crystal, symmetry, functional, D(E) averaged from about 0.2 eV below to about 0.2 eV above E_F [states/eV per atom]
Cr3As, "Pm-3n, no. 223", DFT-LDA, 0.767